Simulation summary

Ba$_3$Rh$_2$BiO$_9$ (P$\bar{3}$m1), neutral interstitial Bi, 30-atom cell, from the pure elements; r2SCAN+rVV10; defect formation energy: 3.53 eV
ZrTiCSe (P6$_3$mc), neutral Ti antisite on the Zr site, 32-atom cell, from the pure elements; MS0 (remark: doubtful: it includes the strain energy of another functional's geometry); defect formation energy: 0.48 eV
Ag2CrGaF8 (Cmmm), neutral Ag vacancy, 24-atom cell, from the pure elements; vdW-DF-cx (remark: doubtful: it includes the strain energy of another functional's geometry); defect formation energy: 0.19 eV
MgScAlO$_4$ (Imma), neutral Sc vacancy defect, 28-atom cell, from the pure elements; HSE06 (remark: doubtful: it includes the strain energy of another functional's geometry); defect formation energy: 14.00 eV
LaRuRhAs$_2$ (I$\bar{4}$m2), neutral Rh vacancy defect, 25-atom cell, from the pure elements; r2SCAN; defect formation energy: 0.94 eV
SnSi$_6$Ge$_7$ (Cm), neutral Si vacancy defect (site 4 of 6), 42-atom cell, from the pure elements; HSE06 (remark: doubtful: it includes the strain energy of another functional's geometry); defect formation energy: 3.26 eV
Au$_4$AgZn$_2$Al (R$\bar{3}$m), neutral Al antisite on the Ag site, 32-atom cell, from the pure elements; r2SCAN; defect formation energy: -0.43 eV
Sc4CoPd2Zn (R-3m), neutral Pd vacancy, 32-atom cell, from the pure elements; AM05 (remark: doubtful: it includes the strain energy of another functional's geometry); defect formation energy: 2.26 eV
Ag$_3$Zn$_3$Al (P6$_3$/m), neutral Al antisite on the Zn site, 28-atom cell, from the pure elements; r2SCAN (remark: doubtful); defect formation energy: 0.13 eV
V$_5$Al$_2$C$_3$ (R$\bar{3}$m), neutral interstitial C, 40-atom cell, from the pure elements; r2SCAN; defect formation energy: 1.88 eV
BaMg$_2$Ag$_4$Zn (R$\bar{3}$m), neutral Mg antisite on the Ba site, 32-atom cell, from the pure elements; HSE06 (remark: doubtful: it includes the strain energy of another functional's geometry); defect formation energy: 1.22 eV
In3Al3As4Sb2 (Cm), neutral As vacancy (site 2 of 4), 36-atom cell, from the pure elements; r2SCAN (remark: doubtful); defect formation energy: 3.00 eV
CaRuGa$_2$ (R$\bar{3}$m), neutral Ca vacancy defect, 32-atom cell, from the pure elements; HSE06 (remark: doubtful: it includes the strain energy of another functional's geometry); defect formation energy: 3.07 eV
Sr2CaWN4 (Pmn21), neutral Sr-on-Ca antisite, 32-atom cell, from the pure elements; r2SCAN+rVV10 (remark: doubtful: it includes the strain energy of another functional's geometry); defect formation energy: 0.24 eV
ordered CdS$_{0.2}$Se$_{0.8}$ (I$\bar{4}$), neutral interstitial Cu, 30-atom cell, from the pure elements; HSE06 (remark: doubtful: it includes the strain energy of another functional's geometry); defect formation energy: 1.84 eV
ordered Hg$_{0.6}$Zn$_{0.4}$S (Cm), neutral S vacancy defect (site 4 of 5), 30-atom cell, from the pure elements; MACE-MPA-0 (machine-learned potential); defect formation energy: 1.22 eV
ordered Cd$_{0.5}$Hg$_{0.5}$Se$_{0.5}$Te$_{0.5}$ (R3m), neutral Cd vacancy defect, 28-atom cell, from the pure elements; HSE06 (remark: doubtful: it includes the strain energy of another functional's geometry); defect formation energy: 3.22 eV
LaTiO3 (P-1), neutral La interstitial, 30-atom cell, from the pure elements; r2SCAN; defect formation energy: 1.02 eV
MgRh$_2$Pt (P4/mmm), neutral Pt vacancy defect, 32-atom cell, from the pure elements; PET-OMAD-S (machine-learned potential); defect formation energy: 2.37 eV
TaMo$_3$Ge$_7$Si (Pm), neutral Ge vacancy defect (next to 5 Ge and 5 Mo), 24-atom cell, from the pure elements; MACE-MPA-0 (machine-learned potential); defect formation energy: 1.94 eV
Sc$_7$P$_3$ (P6$_3$mc), neutral P vacancy defect, 40-atom cell, Sc-rich; HSE06 (remark: doubtful: it includes the strain energy of another functional's geometry); defect formation energy: 0.63 eV
CoNi$_2$AgAl$_4$ (P4/mmm), neutral Co vacancy defect, 32-atom cell, from the pure elements; HSE06 (remark: doubtful: it includes the strain energy of another functional's geometry); defect formation energy: 1.10 eV
In$_6$GaPAs$_6$ (R3m), neutral Ga antisite on the As site (site 1 of 6), 42-atom cell, from the pure elements; r2SCAN; defect formation energy: 2.13 eV
BaFeO$_6$I (P312), neutral O vacancy defect, 27-atom cell, from the pure elements; rMS-RPBEl (remark: not the ground state; doubtful: it includes the strain energy of another functional's geometry); defect formation energy: 0.16 eV